crystal & case & method & remark & result \\
\hline
Si$_{2}$H$_{6}$ on Si-terminated tetragonal WSi$_{2}$(112) & - & rev-vdW-DF2 & - & d(Si–H) in the adsorbate 1.50 angstrom; r(Si–Si) within the adsorbate 2.35 angstrom \\
adsorbed SiH$_{4}$ on Si-terminated NiSi$_{2}$(111) & - & rev-vdW-DF2 & - & d(Si–H) in the adsorbate 1.49 angstrom \\
SiH$_{3}$Cl on Si-terminated CoSi$_{2}$(111) with 5.4 preadsorbed SiCl per nm² & surface cell area 1.12 nm² & rev-vdW-DF2 & - & d(Si–H) in the adsorbate 1.49 angstrom; d(Si–Cl) in the adsorbate 2.08 angstrom \\
adsorbed SiHOCH$_{3}$ on Si-terminated NbSi$_{2}$(10$\bar{1}$2) & - & rev-vdW-DF2 & the surface itself rearranges & d(Si–H) in the adsorbate 1.62 angstrom \\
cyclo[C(CF$_{3}$)CHC(CF$_{3}$)OSiHO]* on Cu(111) & - & rev-vdW-DF2 & - & d(Si–H) in the adsorbate 1.49 angstrom \\